At the DFT (r2SCAN) level, a Zn atom (bonded to 4 O; 2.36 Å from the defect) at interstitial H (charge +1; as a hydroxyl; nearest metals Zn at 2.4 Å, In at 2.6 Å, Ga at 2.6 Å, In at 2.8 Å and In at 2.9 Å) in amorphous InGaZnO4 (cooled at 270 K/ps) (remark: not checked against measurements; a learned potential made the glass; without the cell's charged background, about 0.2 eV higher per unit of positive charge; with the core hole its sign may differ) shows a ΔE_B(Zn 1s, initial state) with respect to the pristine-film Zn average of 0.14 eV and an initial-state Zn 1s core-level binding energy shift relative to the same atom in the defect-free structure of 0.08 eV.